Calculated properties

r²SCAN gives TaRhCuGa [F-43m] a Ta 5d PDOS per atom integrated over occupied states of 4.0, an occupied Ta 5d band centre relative to the VBM of -2.92 eV, a Rh 4d PDOS per atom integrated over occupied states of 8.3, an occupied Rh 4d band centre relative to the VBM of -3.32 eV, a Cu 3d PDOS per atom integrated over occupied states of 9.7 and an occupied Cu 3d band centre relative to the VBM of -3.47 eV.

r²SCAN predicts that CaRhPd2B [P4/mmm] has a Rh 4d PDOS per atom integrated over occupied states of 8.5, an occupied Rh 4d band centre relative to E_F of -2.41 eV, a Pd 4d PDOS per atom integrated over occupied states of 9.3, an occupied Pd 4d band centre relative to E_F of -3.49 eV, a B 2p PDOS per atom integrated over occupied states of 2.5 and an occupied B 2p band centre relative to E_F of -4.52 eV.